r2SCAN meta-GGA predicts that Cr$_3$Pt$_5$ [Cmmm] has an energy above the convex hull of 27 meV/atom.
r2SCAN meta-GGA predicts that Y$_2$FeAl$_3$ [R-3m] has a DOS at the Fermi level of 0.67 per eV per atom and a band value of the electronic specific heat coefficient of 9.48 mJ/(mol K²).